According to HSE06 on r2SCAN geometries, a recoiling B atom in BN (hexagonal BN structure, bonded to 3 N, 192-atom cell at 0 K, at r2SCAN+rVV10's lattice, kicked about 3° off [11-20], 33° from pointing at a bonded neighbour, on a line that passes 0.1 Å from the B atom 2.5 Å ahead, one trajectory after a recoil of 81 eV) (remark: not checked against measurements) has an energy stored in the relaxed damage of 11.33 eV.